Calculated properties

r2SCAN meta-GGA run on SrCuAgSi2 (strontium copper silver silicide) in I-4m2 finished: CIELAB lightness = 68, a* value = 2, colour coordinate b* = -1, CIE 1976 a,b chroma = 2
r2SCAN+rVV10 run on C7H6O4S in P21/c finished: average C Bader charge = 0.48 e, average H Bader charge = 0.19 e, average O Bader charge = -1.21 e, average S Bader charge = 0.36 e